Formula & Space group & System & Method & Remark & Result \\
\hline
orthorhombic antiperovskite Sr$_{3}$SiO & - & n-type carriers & r2SCAN + spin-orbit coupling & The undoped crystal's own electrons and holes change the coefficient by 10 μV/K or more up to 10¹⁸ per cm³ at 600 K and up to 10¹⁹ at 900 K, and the second set's often at heavier doping and lower temperature too. Those values hang on the gap, and on giving electrons and holes the same relaxation time. r2SCAN usually makes a gap too narrow. HSE06 gives these bands a gap of 0.71 eV & thermoelectric power (TEP) at 600 K with doping of 1e+18 per cubic centimetre -438 μV/K; thermoelectric power (TEP) at 600 K with doping of 1e+19 per cubic centimetre -290 μV/K; thermoelectric power (TEP) at 600 K with doping of 1e+20 per cubic centimetre -132 μV/K; thermoelectric power (TEP) at 600 K with doping of 1e+21 per cubic centimetre -42 μV/K \\
ordered In$_{0.5}$Al$_{0.5}$Se & I4/mcm & - & r2SCAN+rVV10 & - & mean In on-site force constant 50 N/m; mean Al on-site force constant 178 N/m; mean Se on-site force constant 121 N/m \\